| Crystal | Space group | Case | Functional | Formation energy [eV] |
|---|---|---|---|---|
| CdAgKS2 | P2/c, #13 | neutral native cadmium interstitial (Cd_i), 30-atom cell, from the pure elements | DFT-r2SCAN | 1.7 |